Cu4MnSi2S7 [P1] by HSE06 => calculated largest E_g near the Fermi energy 2.562 eV, calculated HOMO-LUMO gap 2.562 eV, max. atomic spin moment m_s 4.462 μB
Sr2Pd4In3Ga [P-4m2, No. 115], Ca_Sr defect, 1 in 8 by GGA-PBEsol => electronic density of states near the Fermi level (within about 0.4 eV) 0.490 states/eV per atom
CsIO3 [Pmn21] by r²SCAN => a-axis length 6.631 angstrom, b 4.666 angstrom, length of lattice vector c 6.616 angstrom, density 4.994 g cm⁻³, mean NN distance 2.095 angstrom, mean interatomic distance between cesium and its 12 nearest neighbouring atoms 3.340 angstrom; vs measured: CsIO3 (phase not stated): density 4.85 g/cm³ (298 K)
FeRh5Ga4 (1 1 0) surface [P4/mmm, No. 123], 4.2 Å film by HSEsol => vacuum work function 4.73 eV
ScZnGaAl [Pmmm, No. 47], Ta_Sc defect, 1 in 8 by BEEF-vdW => electronic density of states near the Fermi level (within about 0.4 eV) 0.312 states/eV per atom
Rb2RuCl4Br2 [I4/mmm] by rMS-RPBEl => magnetic moment per atom 0.22 Bohr magnetons per atom
ScNbB3 (0 0 1) surface [Cmcm, No. 63], 9.3 Å film by r²SCAN => electronic density of states near the Fermi level (within about 0.2 eV) 0.345 states/eV per atom
CuAsSe (1 0 0) surface [Pnma, No. 62], 11.6 Å film by r²SCAN+SOC (remark: doubtful: it includes the strain energy of another functional's geometry) => surface formation energy 0.38 J m-2
BaZnSe2 [P42/m, No. 84] by PET-OMat-S (machine-learned potential) => elastic modulus C44 12.76 GPa, Voigt-Reuss-Hill Poisson ratio ν_VRH 0.292, speed of sound (longitudinal, polycrystalline) 3.057 km s⁻¹, shear sound speed (polycrystalline) 1.656 km s⁻¹, Θ_D (elastic) 165.7 K
Sc4CS3 (1 0 0) surface [I4/mmm, No. 139], 12.6 Å film by HISS => electronic density of states near the Fermi level (within about 0.2 eV) 0.345 states/eV per atom
CeOsSi3 [I4mm, No. 107], neutral Va_Si defect (5-fold site), 25-atom cell, from the pure elements by GGA-PBEsol => defect formation energy 2.70 eV
LaCu2F6 [C2/m, No. 12] by r²SCAN => electronic density of states near the Fermi level (within about 0.2 eV) 0.330 states/eV per atom, spin polarisation of the electronic states near the Fermi level -100 %, max. atomic spin moment m_s 0.434 μB
Hf2MoSi2 [P4/mbm], (100) surface, 13.2 Å film by GGA-PBEsol => electronic density of states near the Fermi level (within about 0.2 eV) 0.657 states/eV per atom
BiSb5Te8 [Immm, No. 71] by AM05 => electronic density of states near the Fermi level (within about 0.4 eV) 0.385 states/eV per atom
Cs2NbBr2I4 [I4/mmm, No. 139], neutral Va_Cs defect, 36-atom cell, from the pure elements by GGA-PBEsol => defect formation energy 2.87 eV
SrLaRh2N2 [P-4m2, No. 115], O_N defect, 1 in 8 by GGA-PBEsol => electronic density of states near the Fermi level (within about 0.4 eV) 0.429 states/eV per atom
Ti6Co2NiPd3 [Cmmm, No. 65] by r²SCAN => V/N 14.1 A^3/atom
YSc4AlN6 [Pm, No. 6], Sn_Sc defect (site 4 of 4), 1 in 16 by GGA-PBEsol (remark: doubtful: it relaxed to a cell whose proportions differ from the given one's by over 8%) => substitutional energy 4.69 eV
Cu2Al (11-20) surface [P-3m1, No. 164], 8.2 Å film by LDA => vacuum work function 4.88 eV
InGaNAs [P3m1, No. 156], Cd_In defect, 1 in 9 by r²SCAN => substitutional energy 0.57 eV
W3MoSSe7 [Cm, No. 8], neutral Va_W defect (next to 6 Se), 24-atom cell, from the pure elements by HSE06+D3(BJ) (remark: doubtful: it includes the strain energy of another functional's geometry) => defect formation energy 5.55 eV
W6Mo [Fmmm, No. 69] by r²SCAN+SOC => calculated band gap E_g 0.00 eV
CdZn5S6 [R3, No. 146], neutral Li_i defect, 24-atom cell, from the pure elements by r²SCAN => defect formation energy 1.16 eV
Ca2CoO3 [Immm] by BEEF-vdW => electronic density of states near the Fermi level (within about 0.4 eV) 0.453 states/eV per atom, spin polarisation of the electronic states near the Fermi level -74.91 %, max. atomic spin moment m_s 0.918 μB